DFT results

tetragonal Ba<sub>2</sub>GaSbO<sub>6</sub> in P4/mmm | DFT-PBE | atomic volume: 13.8 Å³/atom
SnZnO2 in P4/nmm | DFT (LDA) | atomic volume: 16.1 Å³/atom
orthorhombic NbW<sub>3</sub>Se<sub>8</sub> in Imm2, (010)-plane biaxial strain: -1% | PBE+D3(BJ) | atomic volume: 19.8 Å³/atom
tetragonal SnBiSbTe<sub>4</sub> in I-4m2 | DFT-PBE | atomic volume: 34.9 Å³/atom
In2PAs in Pmm2 | DFT-PBE | atomic volume: 28.0 Å³/atom
Cd3Cu3P4 in P-42m | DFT-PBE | atomic volume: 19.8 Å³/atom
rhombohedral ZrMoN<sub>2</sub> in R-3m | PET-MAD-S 1.6 (machine-learned potential) | atomic volume: 11.1 Å³/atom
AgPd3Zn4 in R-3m, at 6 GPa | DFT-PBEsol | atomic volume: 13.8 Å³/atom